First-principles data

Task: estimate the r2SCAN result for gadolinium replacing niobium in zeta-diniobium pentoxide.
Answer: Gd off-site displacement, q = 0 0.04 angstrom